triclinic Cd2HgS2Se (space group P1, no. 1) / HISS+SOC (remark: doubtful: it includes the strain energy of another functional's geometry) / energy of mixing from Hg3S2Se and Cd3S2Se in the C2 structure: 17.68 meV/atom
AgGaTe2 (space group I-42d) / HSE06 / lowest optical phonon at the zone centre (negative if imaginary): 33.20 cm⁻¹